Computed values

Q: What does LAK on r2SCAN geometries give for a Ga atom (bonded to 4 O at 1.82 to 1.86 Å) in amorphous Ga-Zn-O with Ga:Zn = 2:1 (quenched structure 6, no defects) (remark: such values missed their lab check; a learned potential made the glass; the sign means little, as η is near 1)?
A: The ⁷¹Ga quadrupole coupling constant (C_Q) is 12.7 MHz.

Q: What does HSE06 on r2SCAN geometries give for an O atom (bonded to 2 In, 1 Ga and 1 Zn; 3.47 Å from the defect) at an O vacancy with one H 2.7 Å away (charge -1; as H on metal; the missing O was bonded to 2 In and 1 Zn; the metals nearest to the vacant site are Zn at 1.7 Å, In at 1.7 Å, In at 2.3 Å, Zn at 3.2 Å and In at 3.3 Å) in amorphous InGaZnO4 of low density (5.53 g/cm³) (remark: such values missed their lab check; a learned potential made the glass; metals trap two of the electrons, and in HSE06 such forms are almost never as stable as charge +1)?
A: The C_Q(¹⁷O) is -3.19 MHz.